We ran DFT (PBEsol) on Ca2Cu2In (space group Immm, No. 71) (fixed Ba2Cu2In cell) (remark: without LO-TO splitting) and found that its highest zone-center phonon is 148 cm⁻¹.